Calculated properties

compound & symmetry & system & functional & remark & a$_{iso}$(⁹¹Zr) [MHz] \\
\hline
monoclinic ZrO$_2$ & P2$_1$/c, #14 & complex of Sc substituting for Zr and Nb substituting for Zr, charge -1, spin 1/2, about C1 symmetry, nucleus: Zr with 7 O at 2.06 to 2.27 Å, 3.32 Å from the atom with the most spin & DD-PBE0 on HSE06 geometries & hardly checked against measurements for such a metal; the isotropic part is numerically unsure by about 3 MHz; the isotropic part lacks core polarization & -4.42 \\
monoclinic HfO2 & P21/c & In on Hf's site next to Zr on Hf's site, charge +1, spin 1, about C1 symmetry, nucleus: Zr with 7 O at 2.04 to 2.22 Å, part of the defect, 2.15 Å from the atom with the most spin & r2SCAN on HSE06 geometries & the isotropic part is numerically unsure by about 3 MHz; the isotropic part lacks core polarization; in a test radical the isotropic part was over 25% off the all-electron value & 4.83 \\
cubic Y$_2$O$_3$ & Ia$\bar{3}$, #206 & complex of Zr substituting for Y and Al substituting for Y, charge 0, spin 1/2, on the Y site with 6 O at a mean 2.28 Å and the Y site with 6 O at a mean 2.28 Å, about C1 symmetry, nucleus: Zr with 6 O at 2.01 to 2.23 Å, part of the defect, 6.01 Å from the atom with the most spin & DD-PBE0 on HSE06 geometries & hardly checked against measurements for such a metal; the isotropic part is numerically unsure by about 3 MHz; the isotropic part lacks core polarization & -0.19 \\
Al1 N1 & - & complex of an interstitial H atom and Zr substituting for Al, charge +1, spin 1/2, about Cs symmetry, nucleus: Zr with 5 N at 2.04 to 2.90 Å and 1 H at 2.09 Å, part of the defect, 2.09 Å from the atom with the most spin & HSE06 & this charge is never the stable one; the isotropic part is numerically unsure by about 3 MHz; the isotropic part lacks core polarization & 15.2 \\
HfZrO4 & Pc & Al on Zr's site next to Y on Hf's site, polar orthorhombic phase, Hf and Zr in alternate (001) planes, charge -1, spin 1/2, about C1 symmetry, nucleus: Zr with 7 O at 2.03 to 2.31 Å, 4.67 Å from the atom with the most spin & DD-PBE0 on HSE06 geometries & this charge is never the stable one; the isotropic part is numerically unsure by about 3 MHz; the isotropic part lacks core polarization & -2.83 \\
zircon-type ZrSiO$_4$ & - & complex of an interstitial H atom and a vacant O site, charge 0, spin 1/2, about Cs symmetry, nucleus: Zr with 7 O at 2.14 to 2.29 Å, with the most spin & HSE06 & hardly checked against measurements for such a metal; this charge is never the stable one; much of the isotropic part may be the PAW potential's error; the isotropic part is numerically unsure by about 3 MHz; the orbital term is left out, and may be large; the isotropic part lacks core polarization & 50.6 \\
β-Ga2O3 & C2/m & Li on Ga's site next to Zr on Ga's site, charge +1, spin 1, on the Ga site with 4 O at a mean 1.84 Å and the Ga site with 6 O at a mean 2.00 Å, about C1 symmetry, nucleus: Zr with 6 O at 2.03 to 2.17 Å, part of the defect, 4.85 Å from the atom with the most spin & PBEsol on HSE06 geometries & the isotropic part is numerically unsure by about 3 MHz; the isotropic part lacks core polarization & 0.07 \\